{"formula": "AgAu5", "sg": "P4/mmm, No. 123", "case": "on the lattice of Au5Cu", "xc": "r2SCAN+rVV10", "density of states within about 0.2 eV of the Fermi level [states/eV per atom]": 0.254}